Calculated properties

rev-vdW-DF2 predicts that monoclinic sodium antimony disulfide has a magnetic moment of 0.00 μ_B/atom.
PBE predicts that TmPtAl in P6̄2m, No. 189 (remark: 4f moments left out) has a magnetic moment of 0.00 μ_B/atom.
r²SCAN predicts that InTiReO7 in R3 has a magnetic moment of 0.00 μ_B/atom.
r²SCAN predicts that Ca₃C₃S in Cm, No. 8 has a magnetic moment of 0.00 μ_B/atom.
r²SCAN predicts that OsBP₅ in Pc, No. 7 has a magnetic moment of 0.00 μ_B/atom.
r2SCAN+rVV10 predicts that NaAg₃Te₂ in P321, No. 150 has a magnetic moment of 0.00 μ_B/atom.
PBE gives LaCu₃S₃ in Cmcm, No. 63 a magnetic moment of 0.00 μ_B/atom.
PBEsol gives Ag₃VS₄ in P4̄3m, No. 215 a magnetic moment of 0.00 μ_B/atom.